DFT results

tetragonal Ni9CeSi2 in I41/amd, #141 | r²SCAN | 5d-projected local density of states at the Fermi level per eV per cerium atom: 0.37 | 4f-projected local density of states at the Fermi level per eV per cerium atom: 1.03 | 3d-projected local density of states at the Fermi level per eV per nickel atom: 0.46 | 3p-projected local density of states at the Fermi level per eV per silicon atom: 0.20
tetragonal Co2SmGe2 in I4/mmm, #139 | r²SCAN | 5d-projected local density of states at the Fermi level per eV per samarium atom: 0.53 | 3d-projected local density of states at the Fermi level per eV per cobalt atom: 0.72 | 4s-projected local density of states at the Fermi level per eV per germanium atom: 0.026 | 4p-projected local density of states at the Fermi level per eV per germanium atom: 0.21
Ca2InGa6 in P-3m1 | r²SCAN | 3d-projected local density of states at the Fermi level per eV per calcium atom: 0.30 | 5s-projected local density of states at the Fermi level per eV per indium atom: 0.034 | 5p-projected local density of states at the Fermi level per eV per indium atom: 0.15 | 4s-projected local density of states at the Fermi level per eV per gallium atom: 0.070 | 4p-projected local density of states at the Fermi level per eV per gallium atom: 0.28
Sc3Zn9Al2 in Immm | r²SCAN | 3d-projected local density of states at the Fermi level per eV per scandium atom: 0.94 | 3d-projected local density of states at the Fermi level per eV per zinc atom: 0.011 | 3p-projected local density of states at the Fermi level per eV per aluminum atom: 0.28